- Ag$_5$In$_3$O$_4$ (space group Pm, #6), at 4 gigapascals: DFT (PBEsol) density 8.358 g/cc, avg. NN distance r$_{NN}$ 2.126 angstrom, average first-shell bond length around the Ag site 2.322 angstrom
- AlAs$_3$In$_2$ (space group P3m1, #156): DFT (PBEsol) density 5.064 g/cc, avg. NN distance r$_{NN}$ 2.540 angstrom, lattice constant a 4.205 angstrom, lattice parameter c 10.31 angstrom, mean bond length between the As site and its 4 nearest neighbours 2.577 angstrom